Computed values

1. amorphous Y0.6Al0.4O1.09N0.27 on 4H-SiC: r²SCAN with hybrid band edges (remark: a learned potential made the glass) valence-band offset ΔEv (barrier for holes) 1.32 eV
2. a-Si₀.₈Al₀.₂O₁.₉/4H-SiC: r²SCAN with hybrid band edges (remark: a learned potential made the glass) valence-band offset ΔEv (barrier for holes) 3.29 eV
3. a-HfO₂ with a Ba₃Pt overlayer: r²SCAN with HSE06 band edges (remark: a learned potential made the glass; doubtful) p-SBH 4.64 eV
4. a-Al₀.₆Zr₀.₄O₁.₀₃N₀.₄₄/4H-SiC: r²SCAN with hybrid band edges (remark: a learned potential made the glass) valence-band offset ΔEv (barrier for holes) 1.36 eV
5. a-HfO₂ with an Ir₃Ta overlayer: r²SCAN with HSE06 band edges (remark: a learned potential made the glass; doubtful) p-SBH 3.48 eV
6. a-HfO₂ with an AuCu overlayer: r²SCAN with HSE06 band edges (remark: a learned potential made the glass; doubtful) p-SBH 3.48 eV
7. amorphous Ba0.6Si0.4O1.4 on 4H-SiC: r²SCAN with hybrid band edges (remark: a learned potential made the glass) valence-band offset ΔEv (barrier for holes) 2.07 eV